Within anisotropic Eliashberg theory in PBEsol, Mo3C2 (C2/m) is found to have a superconducting critical temperature Tc (anisotropic Migdal–Eliashberg) of 15.8 K. In the lab, Mo3C2 (complex hexagonal, P63/mmc) shows a superconducting temperature of 8 K (transition midpoint). Within anisotropic Eliashberg theory in PBEsol, Chevrel-phase Mo6SnS8 is found to have a superconducting critical temperature Tc (anisotropic Migdal–Eliashberg) of 9.6 K. Measurements on it find a superconducting temperature of 12.1 K (Chevrel phase, polycrystal, nominal composition, calorimetry). Within anisotropic Eliashberg theory in PBEsol, Ti2InO (P63/mmc) is found to have a superconducting critical temperature Tc (anisotropic Migdal–Eliashberg) of 17.2 K. TmTa5B12 (Pmmm) was studied in anisotropic Eliashberg theory in PBEsol, where its superconducting critical temperature Tc (anisotropic Migdal–Eliashberg) equals 4.1 K. Within anisotropic Eliashberg theory in PBEsol, trigonal Sc5S4Cl2 (P-3m1) is found to have a superconducting critical temperature Tc (anisotropic Migdal–Eliashberg) of 5.9 K. Within anisotropic Eliashberg theory in PBEsol, Li3PtGe3 (P-4m2) is found to have a superconducting critical temperature Tc (anisotropic Migdal–Eliashberg) of 0.0 K. Pb3Sn (P63/mmc) was studied in anisotropic Eliashberg theory in PBEsol, where its superconducting critical temperature Tc (anisotropic Migdal–Eliashberg) equals 5.7 K. tetragonal B5CN4 (I-4) was studied in anisotropic Eliashberg theory in PBEsol, where its superconducting critical temperature Tc (anisotropic Migdal–Eliashberg) equals 44.1 K. Within anisotropic Eliashberg theory in PBEsol, Mg3B4O (R-3m) is found to have a superconducting critical temperature Tc (anisotropic Migdal–Eliashberg) of 24.8 K. rhombohedral Nb2Ti3C3N2 (R-3m) was studied in anisotropic Eliashberg theory in PBEsol, where its superconducting critical temperature Tc (anisotropic Migdal–Eliashberg) equals 7.0 K. Within anisotropic Eliashberg theory in PBEsol, tetragonal RuYSi3 (I4mm) is found to have a superconducting critical temperature Tc (anisotropic Migdal–Eliashberg) of 2.4 K. monoclinic Mo2Nb2C3 (C2/m) was studied in anisotropic Eliashberg theory in PBEsol, where its superconducting critical temperature Tc (anisotropic Migdal–Eliashberg) equals 6.1 K. Within anisotropic Eliashberg theory in PBEsol, rhombohedral InRh3Ca2 (R-3m) is found to have a superconducting critical temperature Tc (anisotropic Migdal–Eliashberg) of 0.9 K. monoclinic Pd4LiO5 (P2/m) was studied in anisotropic Eliashberg theory in PBEsol, where its superconducting critical temperature Tc (anisotropic Migdal–Eliashberg) equals 0.0 K. Within anisotropic Eliashberg theory in PBEsol, tetragonal Tc2Mo3Si3 (I4/m) is found to have a superconducting critical temperature Tc (anisotropic Migdal–Eliashberg) of 15.3 K. cubic holmium monosulfide (Fm-3m) was studied in anisotropic Eliashberg theory in PBEsol, where its superconducting critical temperature Tc (anisotropic Migdal–Eliashberg) equals 2.5 K. Within anisotropic Eliashberg theory in PBEsol, tetragonal AuBa2O4 (I4/mmm) is found to have a superconducting critical temperature Tc (anisotropic Migdal–Eliashberg) of 0.9 K. orthorhombic TcPaGe (Pnma) was studied in anisotropic Eliashberg theory in PBEsol, where its superconducting critical temperature Tc (anisotropic Migdal–Eliashberg) equals 0.3 K. Within anisotropic Eliashberg theory in PBEsol, rhombohedral Nb2B2C (R-3m) is found to have a superconducting critical temperature Tc (anisotropic Migdal–Eliashberg) of 10.4 K. Within anisotropic Eliashberg theory in PBEsol, monoclinic Na4B5C5 (Cm) is found to have a superconducting critical temperature Tc (anisotropic Migdal–Eliashberg) of 65.3 K. tetragonal ordered Zr0.75Ti0.25N (I4/mmm) was studied in anisotropic Eliashberg theory in PBEsol, where its superconducting critical temperature Tc (anisotropic Migdal–Eliashberg) equals 12.4 K. trigonal NbZrC2 (P-3m1) was studied in anisotropic Eliashberg theory in PBEsol, where its superconducting critical temperature Tc (anisotropic Migdal–Eliashberg) equals 5.5 K. Nb4C3N (R-3m) was studied in anisotropic Eliashberg theory in PBEsol, where its superconducting critical temperature Tc (anisotropic Migdal–Eliashberg) equals 16.4 K. orthorhombic NiNb4Zr4 (Cmcm) was studied in anisotropic Eliashberg theory in PBEsol (remark: relaxed again into space group Fmmm), where its superconducting critical temperature Tc (anisotropic Migdal–Eliashberg) equals 12.2 K.